Computed values

We ran transition-state theory on optB88-vdW//r2SCAN+rVV10 on butanethiol adsorbed on (101)-oriented α-cristobalite SiO2 with surface Si–H species at an areal density of 4.9 nm⁻² (1.63 nm² slab cell, gas phase at 10 Pa) (remark: not checked against measurements) and found that its log₁₀ of the equilibrium fractional surface coverage of the undissociated molecule at 250 °C, reactions excluded is -7.9.

When bis(dimethylamino)dimethylsilane adsorbed on Ru (0001), bare (1.01 nm² slab cell, gas phase at 10 Pa) is calculated with transition-state theory on r2SCAN+rVV10, the log₁₀ of the equilibrium fractional surface coverage of the undissociated molecule at 250 °C, reactions excluded is 0.0.